{"compound": "a-SiO2 terminated by OH at an areal density of 4.1 nm⁻²", "system": "band of the rock of CH3 bonded to C (mixed with the C-C stretch of CH2 bonded to C and Si; wag of CH2 bonded to C and Si; one mode per cell) at the reacting site after the step O-H* + O-Si(nPr)Cl2* → (O)2Si(nPr)Cl* + HCl (earlier: Si(nPr)Cl3 binds at O-H and loses Cl as HCl), lateral cell size 1.5 nm²", "method": "rev-vdW-DF2", "remark": "such values missed their lab check in r2SCAN+rVV10; one small patch, and a learned potential made the glass; the product may have lower forms", "harm. freq. [cm⁻¹]": 1054}